Calculated properties

Crystal; Functional; Electron barrier from In0.75Al0.25As into GaAs0.6875Sb0.3125 [eV]; Hole barrier from In0.75Al0.25As into GaAs0.6875Sb0.3125 [eV]; Calculated Eg(In0.75Al0.25As) [eV]; Calculated Eg(GaAs0.6875Sb0.3125) [eV]
In0.75Al0.25As/GaAs0.6875Sb0.3125 on InP(001); HSE06 + SOC; 0.138; -0.388; 0.878; 0.628